compound	case	theory	remark	binding energy of the reactant on the surface before reaction (negative if bound) [eV]	ΔEr from isolated reactants to desorbed products [eV]	reaction energy from the separated reactants to the adsorbed products, before desorption [eV]	desorption energy of the volatile product [eV]
amorphous SiO2 with 4.1 F/nm²	ligand transfer F* + AlCl2(CH3) → Cl* + AlFCl(CH3), which hands Cl to a top Si atom (originally bonded to 3 O and 1 F), 1.45 nm² surface cell	HSE06-D3(BJ)//r2SCAN+rVV10	not checked against measurements; one patch of a glass that a learned potential made; the surface is metastable, as it has a lower form	-0.90	0.30	-0.74	1.04